{"compound": "Cd3Zn2Se2Te3", "space_group": "Imm2", "system": "-1% biaxial strain in the (010) plane", "method": "HSE06", "remark": "without LO-TO splitting", "maximum zone-center phonon frequency (no LO-TO splitting) [cm⁻¹]": 199}